First-principles data

crystal & space group & system & theory & result \\
\hline
PbLa2Se3 & P-3m1, No. 164 & - & PBEsol & volume 27.9 Å³ per atom \\
K2TiBr4I2 & C2/m, No. 12 & pressurized to 6 GPa & r2SCAN & onset of strong absorption (10 per μm) 1.538 eV; reflectance at 589 nm 24.93 %; refractive index at 589 nm 2.350; extinction coefficient at 589 nm 1.140; refractive index at 193 nm 1.940; extinction coefficient at 193 nm 0.360 \\
MgAg2SiTe4 & I-42m, No. 121 & - & PET-OMAD-S (machine-learned potential) & elastic constant C44 18.75 GPa; Poisson's ratio (Hill average) 0.339; longitudinal speed of sound in a polycrystal 3.500 km/s; transverse speed of sound in a polycrystal 1.728 km/s; elastic Debye temperature 184.6 K \\
CoZr4N5 & I4/m, No. 87 & (001)-layered antiferromagnetic order & r²SCAN+rVV10 & net magnetic moment 0.00 μB per atom \\